Q: What does LDA give for CsHO (Cmc21) (ε_biax = +3% in the (001) plane) (remark: without LO-TO splitting)?
A: The highest-frequency Γ mode without LO–TO splitting is 2902 cm-1.